orthorhombic Li-Ca-Cd-Sn compound LiCa5Cd5Sn [#44] was studied in GAM (remark: doubtful: it includes the strain energy of another functional's geometry), where its ΔH_f equals -0.18 eV/atom.
trigonal In-Sn-Cu compound InSnCu2 [#164] (75% unlike-species pairs, P-3m1 ordering) was studied in r2SCAN+SOC, where its DOS near E_F (about ±0.4 eV) equals 0.327 states/eV per atom.
Within DFT (r2SCAN), rhombohedral titanium aluminum bromide TiAlBr6 [#148] is found to have a spin polarization near E_F of 100 % and a largest local magnetic moment (spin contribution) of 0.930 Bohr magnetons.
InAlO3 [R3c] was studied in DFT (r2SCAN), where its hole effective mass m_h* harmonically averaged over directions equals 2.754 m0.
LuAlC [Cmcm] was studied in PET-MAD-S 1.6 (machine-learned potential), where its ΔH_f equals -0.59 eV/atom.
NiCo5Ge3 [P63/mcm] (at 4 GPa) was studied in SevenNet-l3i5 (machine-learned potential), where its mean atomic volume equals 11.4 Å3/atom.
Within hybrid DFT (HSE06), triclinic GaB4As3PSb [#1] (+1% isotropic strain within the (100) plane) is found to have a theoretical E_g (direct) of 2.476 eV.
Within hybrid DFT (HSE06), Y3Pd4As4 [Immm] is found to have a theoretical band gap of 0.00 eV.
orthorhombic Li5PS4Cl2 [#38] was studied in MACE-MPA-0 (machine-learned potential), where its ΔH_f equals -1.25 eV/atom.
trigonal barium magnesium copper phosphide BaMgCu2P2 [#164] (+3% isotropic strain within the (10-10) plane) was studied in DFT (LDA), where its theoretical band gap equals 0.00 eV.
Within DFT (PBEsol), monoclinic Li2AgAsSeS3 [#8] (-1.2% isotropic strain within the (100) plane) is found to have a mean atomic volume of 20.9 Å3/atom.
Within DFT (r2SCAN), tetragonal Ir-Ni compound Ir8Ni [#139] (under an applied pressure of 5 GPa) is found to have a ΔV/V of -1.347 %.